* Ra3TiO5 (I4/mcm): r2SCAN shifted to the HSE06 gap optical absorption edge at 1 μm⁻¹ (direct transitions only) 4.73 eV, calculated offset of the absorption onset above the band gap 0.57 eV, optical absorption edge at 10 μm⁻¹ (direct transitions only) 5.50 eV, direct optical absorption coefficient α at λ = 589 nm 0.00 per μm, ideal PCE at 0.5 μm absorber thickness (direct transitions only) 0.0 %
* rhombohedral Be₂(BO₃)Br (R-3c): r2SCAN shifted to the HSE06 gap optical absorption edge at 1 μm⁻¹ (direct transitions only) 6.38 eV, calculated offset of the absorption onset above the band gap 0.10 eV, optical absorption edge at 10 μm⁻¹ (direct transitions only) 7.15 eV, direct optical absorption coefficient α at λ = 589 nm 0.00 per μm, ideal PCE at 0.5 μm absorber thickness (direct transitions only) 0.0 %
* tetragonal Na₂HAt (P4/nmm): r2SCAN shifted to the HSE06 gap optical absorption edge at 1 μm⁻¹ (direct transitions only) 4.00 eV, calculated offset of the absorption onset above the band gap 0.03 eV, optical absorption edge at 10 μm⁻¹ (direct transitions only) 4.57 eV, direct optical absorption coefficient α at λ = 589 nm 0.00 per μm, ideal PCE at 0.5 μm absorber thickness (direct transitions only) 0.0 %
* monoclinic Pb₂UO₂(TeO₃)₃ (P2₁/c): r2SCAN shifted to the HSE06 gap optical absorption edge at 1 μm⁻¹ (direct transitions only) 3.48 eV, calculated offset of the absorption onset above the band gap 0.06 eV, optical absorption edge at 10 μm⁻¹ (direct transitions only) 3.88 eV, direct optical absorption coefficient α at λ = 589 nm 0.00 per μm, ideal PCE at 0.5 μm absorber thickness (direct transitions only) 1.3 %
* orthorhombic Cs₂ZnBr₄ (Pnma): r2SCAN+rVV10 shifted to the HSE06 gap optical absorption edge at 1 μm⁻¹ (direct transitions only) 5.24 eV, calculated offset of the absorption onset above the band gap 0.09 eV, optical absorption edge at 10 μm⁻¹ (direct transitions only) 5.88 eV, direct optical absorption coefficient α at λ = 589 nm 0.00 per μm, ideal PCE at 0.5 μm absorber thickness (direct transitions only) 0.0 %
* HgNi2F6 (P-31m): r2SCAN+U shifted to the HSE06 gap optical absorption edge at 1 μm⁻¹ (direct transitions only) 4.47 eV, calculated offset of the absorption onset above the band gap 0.79 eV, optical absorption edge at 10 μm⁻¹ (direct transitions only) 5.12 eV, direct optical absorption coefficient α at λ = 589 nm 0.00 per μm, ideal PCE at 0.5 μm absorber thickness (direct transitions only) 0.0 %
* monoclinic ScTaO₄ (C2/c): r2SCAN shifted to the HSE06 gap optical absorption edge at 1 μm⁻¹ (direct transitions only) 5.75 eV, calculated offset of the absorption onset above the band gap 0.31 eV, optical absorption edge at 10 μm⁻¹ (direct transitions only) 5.94 eV, direct optical absorption coefficient α at λ = 589 nm 0.00 per μm, ideal PCE at 0.5 μm absorber thickness (direct transitions only) 0.0 %
* monoclinic K₆AuBr₅ (C2/m): r2SCAN+rVV10 shifted to the HSE06 gap optical absorption edge at 1 μm⁻¹ (direct transitions only) 4.65 eV, calculated offset of the absorption onset above the band gap 0.03 eV, optical absorption edge at 10 μm⁻¹ (direct transitions only) 4.69 eV, direct optical absorption coefficient α at λ = 589 nm 0.00 per μm, ideal PCE at 0.5 μm absorber thickness (direct transitions only) 0.0 %
* monoclinic C₂H₁₂O₄S (P2₁/c): r2SCAN+rVV10 shifted to the HSE06 gap optical absorption edge at 1 μm⁻¹ (direct transitions only) 6.45 eV, calculated offset of the absorption onset above the band gap 0.07 eV, optical absorption edge at 10 μm⁻¹ (direct transitions only) 6.50 eV, direct optical absorption coefficient α at λ = 589 nm 0.00 per μm, ideal PCE at 0.5 μm absorber thickness (direct transitions only) 0.0 %
* rhombohedral K₃(B₁₂H₁₂)I (R-3m): r2SCAN shifted to the HSE06 gap optical absorption edge at 1 μm⁻¹ (direct transitions only) 6.10 eV, calculated offset of the absorption onset above the band gap 0.21 eV, optical absorption edge at 10 μm⁻¹ (direct transitions only) 6.79 eV, direct optical absorption coefficient α at λ = 589 nm 0.00 per μm, ideal PCE at 0.5 μm absorber thickness (direct transitions only) 0.0 %
* orthorhombic BaSr₂SnO₅ (Immm): r2SCAN shifted to the HSE06 gap optical absorption edge at 1 μm⁻¹ (direct transitions only) 4.70 eV, calculated offset of the absorption onset above the band gap 0.38 eV, optical absorption edge at 10 μm⁻¹ (direct transitions only) 5.41 eV, direct optical absorption coefficient α at λ = 589 nm 0.00 per μm, ideal PCE at 0.5 μm absorber thickness (direct transitions only) 0.0 %
* tetragonal NaSr₂CmTi₄O₁₂ (P-42m): r2SCAN shifted to the HSE06 gap optical absorption edge at 1 μm⁻¹ (direct transitions only) 3.71 eV, calculated offset of the absorption onset above the band gap 0.31 eV, optical absorption edge at 10 μm⁻¹ (direct transitions only) 4.06 eV, direct optical absorption coefficient α at λ = 589 nm 0.00 per μm, ideal PCE at 0.5 μm absorber thickness (direct transitions only) 0.8 %